DFT results

magnesia, defect pair of interstitial hydrogen and a substitutional lithium impurity at the magnesium site, in the q = 0 charge state by r2SCAN (remark: such values missed their lab check) => defect-induced change in the 1s binding energy of one oxygen atom 1.7 Å from the center of the defect (initial-state model, relative to the perfect crystal) 2.19 eV, defect-induced change in the 1s binding energy of one oxygen atom 2.0 Å from the center of the defect (initial-state model, relative to the perfect crystal) -0.06 eV, ΔE_B(O 1s) relative to the perfect crystal (initial state, mean of 2 atoms 2.2 Å from the defect centre) -0.28 eV, defect-induced change in the 1s binding energy of one oxygen atom 2.3 Å from the center of the defect (initial-state model, relative to the perfect crystal) -0.27 eV, defect-induced change in the 1s binding energy of one oxygen atom 2.7 Å from the center of the defect (initial-state model, relative to the perfect crystal) -0.30 eV, defect-induced change in the 1s binding energy of one oxygen atom 3.3 Å from the center of the defect (initial-state model, relative to the perfect crystal) 0.09 eV
cubic yttrium(III) oxide, defect pair of an yttrium-site vacancy and a substitutional nitrogen impurity at the oxygen site, charge state +2, at the Y site coordinated by 6 O at 2.25–2.33 Å by r2SCAN (remark: such values missed their lab check) => defect-induced change in the 1s binding energy of one oxygen atom 3.8 Å from the center of the defect (initial-state model, relative to the perfect crystal) 0.60 eV, defect-induced change in the 1s binding energy of one oxygen atom 4.1 Å from the center of the defect (initial-state model, relative to the perfect crystal) 0.60 eV, defect-induced change in the 1s binding energy of one oxygen atom 5.3 Å from the center of the defect (initial-state model, relative to the perfect crystal) 0.72 eV
monoclinic hafnium dioxide, defect pair of a substitutional silicon impurity at the hafnium site and a substitutional sulfur impurity at the oxygen site, charge state 0, at the O site coordinated by 4 Hf at 2.14–2.25 Å by r2SCAN (remark: such values missed their lab check) => defect-induced change in the 1s binding energy of one oxygen atom 3.3 Å from the center of the defect (initial-state model, relative to the perfect crystal) 0.04 eV, ΔE_B(O 1s) relative to the perfect crystal (initial state, mean of 2 atoms 3.8 Å from the defect centre) -0.08 eV, defect-induced change in the 1s binding energy of one oxygen atom 4.0 Å from the center of the defect (initial-state model, relative to the perfect crystal) 0.04 eV
monoclinic ZrO2 (P21/c), Cl on O's site next to Mg on Zr's site, charge -1, on the O site with 3 Zr at 2.05 to 2.16 Å by r2SCAN (remark: such values missed their lab check) => defect-induced change in the 1s binding energy of one oxygen atom 3.5 Å from the center of the defect (initial-state model, relative to the perfect crystal) -0.09 eV, defect-induced change in the 1s binding energy of one oxygen atom 3.7 Å from the center of the defect (initial-state model, relative to the perfect crystal) -0.17 eV, ΔE_B(O 1s) relative to the perfect crystal (initial state, mean of 2 atoms 3.9 Å from the defect centre) -0.08 eV